amorphous InGaZnO_x (In/Ga/Zn molar ratio 5/1/6), O atom (bonded to 4 In; to 3 In and 1 Zn without the defect; 3.39 Å from the defect) at an O vacancy holding one H (charge -1; as H on metal; the missing O was bonded to 2 In and 2 Zn; nearest metals In at 1.6 Å, In at 1.9 Å, In at 2.5 Å, Zn at 2.5 Å and Zn at 2.8 Å) / r2SCAN (remark: such values missed their lab check; a learned potential made the glass; it may ionize in a larger cell; metals trap two of the electrons, and in HSE06 such forms are almost never as stable as charge +1; includes a lasting rearrangement of the glass) / C_Q(¹⁷O): -2.54 MHz / EFG asymmetry parameter η: 0.10